Computed values

When the transition state of the gas-phase oxidative addition Ir(hfac)(CO)2 + SiH4 → IrH(SiH3)(hfac)(CO)2 (singlet path; hfac: hexafluoroacetylacetonate) is calculated with ωB97X-D3(BJ), the length of the Si-H bond being cleaved is 1.58 Å, the Mayer bond order for the Si-H bond being cleaved is 0.72, the r(Ir–Si) for the bond being formed is 2.64 Å, the forming-bond Ir-Si Mayer BO is 0.40, the r(Ir–H) for the bond being formed is 1.90 Å and the forming-bond Ir-H Mayer BO is 0.22.

We ran ωB97X-D3(BJ) on the gas-phase ligand exchange SiH2I2 + Ga(CH3)3 → SiHI2CH3 + GaH(CH3)2 and found that its d(Si-H) for the reacting bond of reactant 1 is 1.48 Å, its BO_Mayer(Si–H) of the reacting bond in reactant 1 is 0.94, its Hirshfeld charge q_Si in reactant 1 is 0.24 e, its reacting Ga-C bond distance in reactant 2 is 1.97 Å, its second-reactant Mayer bond order for the Ga–C bond that undergoes reaction is 1.03 and its Ga Hirshfeld charge (reactant 2) is 0.52 e.

We ran ωB97X-D3(BJ) on the activated complex in the gas-phase protolytic reaction between SiHCl2F and HF that yields SiCl2F2 and H2 (on the singlet potential energy surface) and found that its length of the Si-H bond being cleaved is 1.66 Å, its Mayer bond order for the Si-H bond being cleaved is 0.54, its length of the H-F bond being cleaved is 1.18 Å, its Mayer bond order for the H-F bond being cleaved is 0.38, its r(Si–F) for the bond being formed is 1.89 Å and its forming-bond Si-F Mayer BO is 0.61.

We ran ωB97X-D3(BJ) on SiH2Cl2 oxidative addition at Rh(Me-amd)(CO) forming RhH(Me-amd)(SiHCl2)(CO) in the gas phase (Me-amd: N,N'-dimethylacetamidinate) and found that its Si–H distance in the product (broken bond) is 2.00 Å, its Mayer bond order between the formerly bonded Si and H atoms in the product is 0.26, its r_Rh–Si (new bond, product geometry) is 2.22 Å, its Mayer bond order of the product's new rhodium–silicon bond is 1.04, its r_Rh–H (new bond, product geometry) is 1.58 Å and its Mayer bond order of the product's new rhodium–hydrogen bond is 0.70.

We ran B3LYP-D4/C-PCM on the first transition state in the aqueous cleavage of the Si-H bond of SiH(SiH3)(OH)-H (a cluster model of silicon) by OH⁻ (3 further explicit waters, etchant at 1 mol/L, associative path; at this point: Si-O forms) and found that its Si-H bond distance (bond to the leaving group) is 1.485 Å, its magnitude of the imaginary wavenumber is 129 cm^-1, its bond-forming Si–O distance is 2.425 Å and its angle of the bond being formed to the leaving-group bond is 77 degrees.

When the reactant complex for gas-phase oxidative addition of SiH2Cl2 to CoH(PF3)3 to give CoH2(SiHCl2)(PF3)3 (singlet spin state) is calculated with ωB97X-D3(BJ), the Si-H internuclear distance for the bond broken in going from reactants to products is 1.47 Å, the MBO(Si–H) for the bond broken during the reaction is 0.95, the d(Co–Si) for the bond formed by the reaction is 3.41 Å, the Co-Si MBO (bond formed on reaction) is 0.05, the d(Co–H) for the bond formed by the reaction is 3.54 Å and the Co-H MBO (bond formed on reaction) is 0.00.

When the intermediate in the aqueous cleavage of the Si-H bond of Si(SiH3)3-H (a cluster model of silicon) by HF2⁻ (4 further explicit waters, etchant at 1 mol/L, associative path; at this point: adduct) is calculated with B3LYP-D4/C-PCM, the Si-H bond distance (bond to the leaving group) is 1.492 Å, the new-bond length d(Si–F) is 1.920 Å and the entering group–reaction centre–leaving group bond angle is 86 degrees.

We ran ωB97X-D3(BJ) on the gas-phase protolysis SiH(N(CH3)2)3 + HCOOH → Si(N(CH3)2)3(OCHO) + H2 and found that its d(Si-H) for the reacting bond of reactant 1 is 1.49 Å, its BO_Mayer(Si–H) of the reacting bond in reactant 1 is 0.97, its Hirshfeld charge q_Si in reactant 1 is 0.41 e, its reacting H-O bond distance in reactant 2 is 0.97 Å and its second-reactant Mayer bond order for the H–O bond that undergoes reaction is 0.95.